TiNbMo2 (space group Imm2)
functional: LDA
remark: without LO-TO splitting
highest-frequency Γ mode without LO–TO splitting: 273 cm⁻¹

GaIn<sub>2</sub>AsSb<sub>2</sub> (space group No. 156)
functional: PBE
remark: without LO-TO splitting
highest-frequency Γ mode without LO–TO splitting: 233 cm⁻¹

NiTiGeSi (space group No. 31)
functional: MACE-MPA-0 (machine-learned potential)
remark: without LO-TO splitting
highest-frequency Γ mode without LO–TO splitting: 294 cm⁻¹

Sb4SeTe5 (space group Cm)
functional: MACE-MPA-0 (machine-learned potential)
remark: without LO-TO splitting
highest-frequency Γ mode without LO–TO splitting: 174 cm⁻¹

TiCrN2 (space group P4/mmm)
functional: PBEsol
remark: without LO-TO splitting
highest-frequency Γ mode without LO–TO splitting: 549 cm⁻¹

Bi<sub>4</sub>Sb<sub>2</sub>Te<sub>9</sub> (space group No. 12)
functional: MACE-MPA-0+D3(BJ) (machine-learned potential)
remark: without LO-TO splitting
highest-frequency Γ mode without LO–TO splitting: 165 cm⁻¹

Fe2CoNi (space group P4/mmm)
functional: LDA
remark: without LO-TO splitting
highest-frequency Γ mode without LO–TO splitting: 285 cm⁻¹

GeBi2I2 (space group R-3m)
functional: LDA
remark: without LO-TO splitting
highest-frequency Γ mode without LO–TO splitting: 152 cm⁻¹

ZnCdMgO<sub>3</sub> (space group No. 156)
functional: PBE
remark: without LO-TO splitting
highest-frequency Γ mode without LO–TO splitting: 566 cm⁻¹

Sn<sub>2</sub>Ni<sub>3</sub>Sb<sub>2</sub> (space group No. 12)
functional: PET-OMat-S (machine-learned potential)
remark: without LO-TO splitting
highest-frequency Γ mode without LO–TO splitting: 234 cm⁻¹

PdNiSi2 (space group Pmn21)
functional: MACE-MPA-0 (machine-learned potential)
remark: without LO-TO splitting
highest-frequency Γ mode without LO–TO splitting: 380 cm⁻¹

Al<sub>3</sub>Ga<sub>2</sub>As<sub>5</sub> (space group No. 8)
functional: PBEsol
remark: doubtful: it relaxed to a cell whose proportions differ from the given one's by over 8%; without LO-TO splitting
highest-frequency Γ mode without LO–TO splitting: 378 cm⁻¹